interstitial oxygen near the interface between amorphous HfO₂ and the underlying amorphous InGaZn₄O₇ (host a-InGaZn₄O₇, depth from interface 2: 1.0 Å, bonded neighbors: 2 O at q = +2, 2 Hf and 1 Zn at q = -2) was studied in DFT-HSE06 (remark: one site in one model; a metastable level; the glass itself may hold the carrier; the defect moves or rebonds away from this site; this method missed its lab check; includes rebonding), where its vertical level above valence band of amorphous InGaZn4O7 (charge +1 to 0) equals 3.06 eV, its relaxation energy after the vertical transition (charge +1 to 0) equals 2.42 eV and its mass-weighted displacement ΔQ between the charge states (+1/0) equals 18.6 amu^½ Å.
Within DFT-HSE06, Zn on Al's site near the interface of amorphous Al2O3 on amorphous InGaZn4O7 (0.1 Å into the amorphous Al2O3 from interface 2, at a site bonded to 4 O) (remark: one site in one model; the glass itself may hold the carrier; this method missed its lab check; includes rebonding) is found to have a vertical level above valence band of amorphous InGaZn4O7 (charge 0 to -1) of 2.26 eV, a relaxation energy after the vertical transition (charge 0 to -1) of 1.43 eV and a mass-weighted displacement ΔQ between the charge states (0/-1) of 3.8 amu^½ Å.